{"formula": "A-La2O3", "case": "substitutional Si on the La site, charge 0, spin 1/2, about Cs symmetry, nucleus: La with 7 O at 2.35 to 2.74 Å, 8.64 Å from the atom with the most spin", "xc": "DFT-HSE06", "remark": "hardly checked against measurements for such a metal; this charge is never the stable one; probably depends on the cell's size; the orbital term is left out, and may be large; the isotropic part lacks core polarization", "isotropic ¹³⁹La hyperfine coupling a [MHz]": 12.5, "axial ¹³⁹La hyperfine coupling b (A∥ = a + 2b) [MHz]": -0.25}